Compound & Symmetry & Case & Theory & Remark & Computed E_gap [eV] \\
\hline
LaGdO3 & P3m1 & - & HSE & - & 5.53 \\
aluminium thiophosphate & P-42c, #112 & - & HSE06@PBE & - & 3.52 \\
Co2NiSi6 & C2/m & C2/m order & GGA-PBEsol & - & 0.00 \\
Fe6TeSe5 & R3, #146 & under 8 GPa & RPBE & doubtful: so small a gap may close between the k-points & 0.02 \\